DFT results

1. SiO2 on Si0.75Ge0.25(110) pseudomorphic to Si, O atom (bonded to 2 Si at 1.61 Å with an angle of 146°; 3.5 Å from the defect's centre; 5.0 Å into the amorphous SiO2 from the interface) at an O vacancy (charge 0; 3.4 Å into the amorphous SiO2 from the interface) in a stack: PBEsol ΔSCF on HSE06 geometries (remark: atoms' shifts narrowly missed their lab check; one small model of the interface) core-level O 1s binding-energy shift (relative to the mean line inside the amorphous SiO2 without the defect) -0.19 eV, initial-state part of the O 1s shift (relative to the mean line inside the amorphous SiO2 without the defect) -0.08 eV, final-state (screening) part of the O 1s shift (relative to the mean line inside the amorphous SiO2 without the defect) -0.11 eV